Calculated properties

α-oxygen (starting from the C2/m structure) was studied in r2SCAN+D3(BJ), where its volume equals 17.4 Å³ per atom. Within r2SCAN, Zr3Rh4Ni (P4/mmm) (remark: doubtful: the average over energy may be far from the value at the Fermi level itself, and can even change the other way) is found to have a DOS within ~0.2 eV of E_F of 0.515 states/eV per atom.